First-principles data

| formula | space group | theory | plasma energy [eV] | Fermi velocity v_F (rms) [×10⁵ m/s] | λ × ρ_0 [×10⁻¹⁶ Ω m²] | smallest principal plasma frequency [eV] | largest intraband plasma frequency [eV] | ρλ product along the best axis [×10⁻¹⁶ Ω m²] |
|---|---|---|---|---|---|---|---|---|
| Ni5ZnSe | P4/mmm | r²SCAN | 1.85 | 2.23 | 36.6 | 1.74 | 2.04 | 34.0 |